crystal	space group	case	method	computed band gap E_g [eV]
Sn2PbMgSe4	P2/m	+3.6% shear deformation between [100] and [010]	r²SCAN	0.0